Task: estimate the PBE result for the (110) ordered Sc0.5Al0.5N surface (P4/mmm, no. 123) (8.7 Å thick).
Answer: surface energy 1.0 J/m²

Task: estimate the LDA result for ordered In0.5Ga0.5Se (R3m, no. 160) (remark: doubtful: the gap is so narrow that the bands may be inverted).
Answer: mean electron effective mass 0.05 electron masses

Q: What does PBEsol give for the (100) VW3Ge2Si6 surface (C2/m, no. 12) (7.9 Å thick)?
A: The work function is 4.4 eV.

Task: estimate the PBE result for the (11-20) Hg2Zn2Se2TeS surface (R3m, no. 160) (10.7 Å thick).
Answer: mean distance to the nearest neighbour 2.490 Å, distance between the film's outermost nuclei 9.222 Å and shortest distance between two atoms 2.315 Å

Q: What does rigid-ion Morse (force field) give for the (001) rock-salt strontia surface (Fm-3m, no. 225) (10.3 Å thick)?
A: The surface energy is 0.6 J/m².

Task: estimate the PBEsol result for the (111) L12 MnNi3 surface (4.0 Å thick).
Answer: net magnetic moment 1.4 μB per atom

Task: estimate the PBE result for Na2K2HCl3 (I4/mmm) (remark: doubtful: it includes the strain energy of another functional's geometry).
Answer: energy of mixing from NaKCl2 and NaKH2 in the P4/mmm structure 20.74 meV/atom

Task: estimate the LDA result for the (110) tetragonal tin monophosphide surface (5.4 Å thick) (remark: doubtful).
Answer: density of states within about 0.2 eV of the Fermi level 0.415 states/eV per atom

Q: What does rev-vdW-DF2 give for N substituting for Se (site 1 of 3) in TaMoSe3Te (P3m1) (1 in 12)?
A: The density of states within about 0.4 eV of the Fermi level is 0.372 states/eV per atom.

Task: estimate the PBE result for the (10-10) wurtzite zinc(II) oxide surface (8.4 Å thick).
Answer: surface energy 1.1 J/m²

Task: estimate the PW91 result for the (001) surface of RhSn (P213) (5.1 Å film).
Answer: work function 4.5 eV

Task: estimate the AM05 result for N substituting for O in CsAlO2 (Fd-3m) (1 in 16).
Answer: net spin moment of the cell 1 μB and largest spin moment on one atom 0.498 μB

Task: estimate the PBE result for Mg2CoO4 (Fd-3m, no. 227).
Answer: largest spin moment on one atom 3.039 μB

Q: What does revPBE give for the (11-20) InGa2P2Sb surface (P3m1, no. 156) (4.1 Å thick) (remark: doubtful: it includes the strain energy of another functional's geometry)?
A: The surface energy is 0.2 J/m².

Task: estimate the LDA (VWN) result for WC-type tantalum mononitride.
Answer: density of states within about 0.4 eV of the Fermi level 0.072 states/eV per atom

Q: What does PBEsol give for Ag8S3O (F-43m, no. 216)?
A: The formation energy is 0.0 eV per atom.

Q: What does PBE give for anti-NiAs-type niobium mononitride?
A: The density of states within about 0.2 eV of the Fermi level is 0.205 states/eV per atom and the mean Fermi velocity is 4.487 10⁵ m/s.

Task: estimate the PBE result for Na2BrF (P4/mmm, no. 123).
Answer: volume 21 Å³ per atom

Q: What does PBE+D4 give for the (001) surface of GaAl2 (C2/c) (11.5 Å film) (remark: doubtful: it includes the strain energy of another functional's geometry)?
A: The surface energy is 1.1 J/m².

Q: What does PBE+D3 give for the point defect Sn_{In} (site 3 of 4) in In4GaAs2Sb3 (Cm, no. 8) (site fraction 1/12)?
A: The calculated gap between filled and empty levels is 0.000 eV.

Q: What does r2SCAN+rVV10 give for the (100) ordered Sn0.5Si0.5O2 surface (P-42_1m, no. 113) (6.7 Å thick)?
A: The ionization potential is 8.1 eV.

Q: What does rev-vdW-DF2 give for a neutral Nb vacancy in WNbSe3Te (P3m1) (24-atom cell)?
A: The mean outward shift of the defect site's first shell of neighbours is 0.041 Å and the largest shift of a host atom is 0.085 Å.

Task: estimate the PBEsol result for the point defect Al_{Ni} (next to 6 Co, 4 Fe and 2 Ni) in Fe2Co3Ni3 (Fmmm, no. 69) (doped with 8.33% aluminum).
Answer: lattice constant a 6.970 Å, lattice constant b 6.932 Å, lattice constant c 7.058 Å, mean distance from the doped site to its 12 nearest neighbours 2.499 Å and change in volume per atom 0.684 %

Task: estimate the r2SCAN result for the (001) BC8 carbon surface (4.5-Å-thick slab passivated with hydrogen).
Answer: distance between the film's outermost nuclei other than H 2.972 Å and shortest distance between two atoms other than H 1.465 Å